| Compound | Symmetry | System | Method | Result |
|---|---|---|---|---|
| BiTeOF7 | P-1 | - | HSE06 | calculated band gap 5.52 eV |
| YCo4B4 | P42/nmc | (110) surface | r2SCAN | surface energy 2.41 J/m2 |